Computed values

Within PBEsol, O_i in a supercell of m-HfO₂(010) between TiN(001) electrode slabs (interface 1, 2.3 Å on the electrode side, density per area 9.4×10¹³ cm⁻²) (remark: one site in one model; the defect moves or rebonds away from this site) is found to have a Bader charge of the O atom of -1.34 e.